First-principles data

According to HSE06 on r2SCAN geometries, a Ga atom (bonded to 5 O; to 4 O without the defect; 2.29 Å from the defect) at interstitial H (charge +1; as a hydroxyl; nearest metals Ga at 2.3 Å, Ga at 2.6 Å, In at 2.7 Å, Zn at 3.2 Å and In at 3.2 Å) in amorphous indium gallium zinc oxide with an atomic ratio of In:Ga:Zn = 4:1:1 (remark: such values missed their lab check; a learned potential made the glass) has a quadrupole interaction constant C_Q of the ⁷¹Ga nucleus of 18.2 MHz. According to LAK on r2SCAN geometries, a Ga atom (bonded to 4 O; 2.83 Å from the defect) at an O vacancy (charge +2; the missing O was bonded to 2 In and 1 Ga; nearest metals In at 1.7 Å, Ga at 2.1 Å, In at 2.5 Å, Ga at 2.8 Å and Zn at 3.0 Å) in amorphous In-Ga-Zn oxide (In:Ga:Zn = 2:3:1) (remark: such values missed their lab check; a learned potential made the glass; includes a lasting rearrangement of the glass) has a quadrupole interaction constant C_Q of the ⁷¹Ga nucleus of 5.9 MHz. According to LAK on r2SCAN geometries, a Ga atom (bonded to 4 O; 2.15 Å from the defect) at an O vacancy (charge +2; the missing O was bonded to 1 Ga and 2 Zn; nearest metals Ga at 2.2 Å, Zn at 2.4 Å, Zn at 2.6 Å, Ga at 3.2 Å and Ga at 3.5 Å) in amorphous indium gallium zinc oxide with an atomic ratio of In:Ga:Zn = 1:4:1 (remark: such values missed their lab check; a learned potential made the glass; includes a lasting rearrangement of the glass) has a quadrupole interaction constant C_Q of the ⁷¹Ga nucleus of 42.1 MHz. According to HSE06 on r2SCAN geometries, a Ga atom (bonded to 4 O at 1.82 to 1.86 Å) (the lower in coupling of 2 such) in amorphous Ga-Zn mixed oxide with a molar Ga-to-Zn ratio of 2:1 (undefected host, quenched structure no. 3) (remark: such values missed their lab check; a learned potential made the glass) has a quadrupole interaction constant C_Q of the ⁷¹Ga nucleus of 10.3 MHz. According to LAK on r2SCAN geometries, a Ga atom (bonded to 4 O; 2.82 Å from the defect) at interstitial H (charge -1; as H on metal; nearest metals Ga at 1.6 Å, Ga at 2.5 Å, Zn at 2.7 Å, Ga at 2.8 Å and Zn at 3.0 Å) in amorphous Ga-Zn mixed oxide with a molar Ga-to-Zn ratio of 1:1 (remark: such values missed their lab check; a learned potential made the glass; usually not the lowest form at this charge; includes a lasting rearrangement of the glass) has a quadrupole interaction constant C_Q of the ⁷¹Ga nucleus of -35.4 MHz. According to HSE06 on r2SCAN geometries, a Ga atom (bonded to 4 O at 1.76 to 2.14 Å) in amorphous Ga2O3 (undefected host, quenched structure no. 5) (remark: such values missed their lab check; a learned potential made the glass) has a quadrupole interaction constant C_Q of the ⁷¹Ga nucleus of 41.1 MHz. According to LAK on r2SCAN geometries, a Ga atom (with a share of the trapped electrons; neighbours O at 1.84, 1.85 and 2.04 Å; nearest metal In at 2.71 Å; 2.52 Å from the defect) at interstitial H (charge -1; as a hydroxyl; nearest metals Ga at 2.4 Å, Ga at 2.5 Å, In at 3.1 Å, Ga at 3.3 Å and Ga at 3.3 Å) in amorphous In-Ga-Zn oxide (In:Ga:Zn = 1:2:1) (remark: such values missed their lab check; a learned potential made the glass; metals trap two of the electrons, and in HSE06 such forms are almost never as stable as charge +1; includes a lasting rearrangement of the glass) has a quadrupole interaction constant C_Q of the ⁷¹Ga nucleus of 28.3 MHz and an EFG tensor asymmetry of 0.60. At the LAK on r2SCAN geometries level, a Ga atom (bonded to 4 O; 1.79 Å from the defect) at an O vacancy (charge +2; the missing O was bonded to 1 In and 3 Ga; nearest metals Ga at 1.8 Å, Ga at 2.3 Å, In at 2.8 Å, Ga at 3.2 Å and Ga at 3.5 Å) in amorphous In-Ga mixed oxide with a molar In-to-Ga ratio of 1:2 (remark: such values missed their lab check; a learned potential made the glass) shows a quadrupole interaction constant C_Q of the ⁷¹Ga nucleus of 17.1 MHz. According to LAK on r2SCAN geometries, a Ga atom (bonded to 4 O; 3.49 Å from the defect) at an O vacancy holding one H (charge -1; as H on metal; the missing O was bonded to 2 Ga and 1 Zn; nearest metals Ga at 1.5 Å, Ga at 1.7 Å, Zn at 2.3 Å, Ga at 3.2 Å and Ga at 3.3 Å) in amorphous indium gallium zinc oxide with an atomic ratio of In:Ga:Zn = 1:3:2 (remark: such values missed their lab check; a learned potential made the glass; metals trap two of the electrons, and in HSE06 such forms are almost never as stable as charge +1) has a quadrupole interaction constant C_Q of the ⁷¹Ga nucleus of -15.9 MHz. At the HSE06 on r2SCAN geometries level, a Ga atom (bonded to 4 O at 1.82 to 1.87 Å) (the highest in coupling of 3 such) in amorphous In-Ga oxide (In:Ga = 1:5) (defect-free, quenched sample 4) (remark: such values missed their lab check; a learned potential made the glass) shows a quadrupole interaction constant C_Q of the ⁷¹Ga nucleus of 19.3 MHz. At the HSE06 on r2SCAN geometries level, a Ga atom (bonded to 4 O at 1.81 to 1.86 Å) (the lower in coupling of 2 such) in amorphous Ga-Zn mixed oxide with a molar Ga-to-Zn ratio of 5:1 (undefected host, quenched structure no. 6) (remark: such values missed their lab check; a learned potential made the glass) shows a quadrupole interaction constant C_Q of the ⁷¹Ga nucleus of -14.6 MHz. At the HSE06 on r2SCAN geometries level, a Ga atom (bonded to 5 O at 1.82 to 2.09 Å) in amorphous In-Ga mixed oxide with a molar In-to-Ga ratio of 1:1 (undefected host, quenched structure no. 8) (remark: such values missed their lab check; a learned potential made the glass) shows a quadrupole interaction constant C_Q of the ⁷¹Ga nucleus of -14.8 MHz. At the HSE06 on r2SCAN geometries level, a Ga atom (bonded to 4 O; 3.06 Å from the defect) at interstitial H (charge -1; as a hydroxyl; nearest metals Zn at 2.3 Å, Zn at 2.4 Å, Zn at 2.5 Å, Zn at 2.6 Å and In at 2.8 Å) in amorphous indium gallium zinc oxide with an atomic ratio of In:Ga:Zn = 2:1:3 (remark: such values missed their lab check; a learned potential made the glass; metals trap two of the electrons, and in HSE06 such forms are almost never as stable as charge +1; includes a lasting rearrangement of the glass) shows a quadrupole interaction constant C_Q of the ⁷¹Ga nucleus of 14.4 MHz. At the HSE06 on r2SCAN geometries level, a Ga atom (bonded to 4 O; 2.47 Å from the defect) at an O vacancy with one H 2.9 Å away (charge -1; as H on metal; the missing O was bonded to 3 In; the metals nearest to the vacant site are In at 1.9 Å, In at 1.9 Å, In at 2.0 Å, Zn at 2.9 Å and Ga at 3.5 Å) in amorphous InGaZnO4 (cooled at 3 K/ps) (remark: such values missed their lab check; a learned potential made the glass; metals trap two of the electrons, and in HSE06 such forms are almost never as stable as charge +1; includes a lasting rearrangement of the glass) shows a quadrupole interaction constant C_Q of the ⁷¹Ga nucleus of 27.8 MHz. At the HSE06 on r2SCAN geometries level, a Ga atom (neighbours O at 1.83, 1.84, 1.87 and 1.89 Å; nearest metal Zn at 3.08 Å; 1.97 Å from the defect) at an O vacancy (charge +2; the missing O was bonded to 1 Ga and 2 Zn; nearest metals Zn at 2.0 Å, Ga at 2.0 Å, Zn at 2.2 Å, Ga at 3.2 Å and Zn at 3.2 Å) in amorphous Ga-Zn mixed oxide with a molar Ga-to-Zn ratio of 1:2 (remark: such values missed their lab check; a learned potential made the glass; includes a lasting rearrangement of the glass) shows a quadrupole interaction constant C_Q of the ⁷¹Ga nucleus of -14.0 MHz and an EFG tensor asymmetry of 0.79. According to DFT (r2SCAN), a Ga atom (bonded to 4 O at 1.79 to 2.01 Å) in amorphous In-Ga oxide (In:Ga = 2:1) (defect-free, quenched sample 3) (remark: such values missed their lab check; a learned potential made the glass) has a quadrupole interaction constant C_Q of the ⁷¹Ga nucleus of 28.8 MHz and an EFG tensor asymmetry of 0.42. According to DFT (r2SCAN), a Ga atom (bonded to 4 O; to 5 O without the defect; 2.88 Å from the defect) at an O vacancy holding two H (charge +2; as one H on metal and a hydroxyl; the missing O was bonded to 3 In and 1 Zn; nearest metals Zn at 1.9 Å, In at 2.1 Å, In at 2.2 Å, Ga at 3.7 Å and In at 3.8 Å) in amorphous indium gallium zinc oxide with an atomic ratio of In:Ga:Zn = 2:1:2 (remark: such values missed their lab check; a learned potential made the glass) has a quadrupole interaction constant C_Q of the ⁷¹Ga nucleus of 22.2 MHz and an EFG tensor asymmetry of 0.83.